DFT results

BN (boron nitride) (space group F4̄3m), Fe on the B site, charge 0, spin 5/2, about Td symmetry, nucleus: B with 4 N at 1.53 to 1.58 Å, 2.61 Å from the atom with the most spin, mean of 12 alike / DD-PBE0 on HSE06 geometries / isotropic ¹¹B hyperfine coupling constant 1.69 MHz / axial part b of the boron-11 hyperfine tensor (where A∥ = a + 2b) 1.28 MHz / ¹¹B quadrupolar coupling constant CQ 0.26 MHz / Voronoi spin population of the atom 0.013 electrons
3C-SiC (space group F-43m), B on C's site next to B on C's site, 3C polytype, charge -1, spin 1/2, about C2v symmetry, nucleus: B with 4 Si at 1.92 to 1.97 Å, part of the defect and with the most spin, mean of 2 alike / HSE06 hybrid DFT (remark: in a test radical the isotropic part was over 25% off the all-electron value) / isotropic ¹¹B hyperfine coupling constant 22.6 MHz / axial part b of the boron-11 hyperfine tensor (where A∥ = a + 2b) 17.2 MHz
AlN (aluminum nitride), complex of B on the Al site and B on the Al site, charge +1, spin 1/2, about C1 symmetry, nucleus: B with 4 N at 1.60 to 1.66 Å, part of the defect, 1.6 Å from the atom with the most spin / HSE06 hybrid DFT (remark: in a test radical the isotropic part was over 25% off the all-electron value) / isotropic ¹¹B hyperfine coupling constant -22.9 MHz / axial part b of the boron-11 hyperfine tensor (where A∥ = a + 2b) 2.62 MHz